First-principles data

1. LaGaO3 (Imma, No. 74), +1.5% uniaxial strain along [001]: PBE longest distance from La to its first shell of neighbours 2.516 Å, mean transverse strain -0.451 %
2. LaF3 (Pnma), -0.5% uniaxial strain along [100]: PBE longest distance from La to its first shell of neighbours 2.572 Å, mean transverse strain 0.221 %
3. LaCuS2 (P21/c), -1% uniaxial strain along [010]: PBEsol longest distance from La to its first shell of neighbours 3.472 Å, mean transverse strain 0.358 %
4. La4Y2O9 (C2/m), -1.5% biaxial strain in the (100) plane: r²SCAN longest distance from La to its first shell of neighbours 2.940 Å, strain normal to the (100) plane 1.764 %
5. La3NbO7 (Cmcm, No. 63), -1.5% uniaxial strain along [100]: PBE longest distance from La to its first shell of neighbours 2.750 Å, mean transverse strain 0.571 %
6. La2ScAlO6 (C2/m, No. 12), +3% biaxial strain in the (100) plane: r²SCAN longest distance from La to its first shell of neighbours 2.553 Å, strain normal to the (100) plane -2.090 %
7. La2YScO6 (Amm2, No. 38), at 15 GPa: PBEsol longest distance from La to its first shell of neighbours 2.543 Å, change in volume -8.710 %
8. SrLaCuO4 (Cmmm), -1.6% biaxial strain in the (001) plane: r²SCAN longest distance from La to its first shell of neighbours 2.756 Å, strain normal to the (001) plane 1.516 %
9. La2Ag3Pd3Al4 (Amm2, No. 38), -2.4% biaxial strain in the (100) plane: PBE longest distance from La to its first shell of neighbours 3.656 Å, strain normal to the (100) plane 2.046 %
10. orthorhombic perovskite LaScO3: PBEsol longest distance from La to its first shell of neighbours 2.875 Å
11. LaAu (Cmcm): r²SCAN longest distance from La to its first shell of neighbours 3.247 Å
12. LaBrCl2 (Pm, No. 6), +1.5% uniaxial strain along [100]: PBEsol longest distance from La to its first shell of neighbours 3.110 Å, mean transverse strain -0.375 %
13. LaSO (Cmce), -1.5% uniaxial strain along [100]: PBEsol longest distance from La to its first shell of neighbours 2.402 Å, mean transverse strain 0.393 %
14. La2PdNiGa4 (Amm2), +1% uniaxial strain along [010]: PBEsol longest distance from La to its first shell of neighbours 3.414 Å, mean transverse strain -0.262 %
15. La2BiSb3 (Aem2, No. 39), -1% biaxial strain in the (001) plane: PBEsol longest distance from La to its first shell of neighbours 3.485 Å, strain normal to the (001) plane 0.545 %
16. LaZrNO2 (Pmma, No. 51), at 10 GPa: r²SCAN longest distance from La to its first shell of neighbours 2.407 Å, change in volume -5.189 %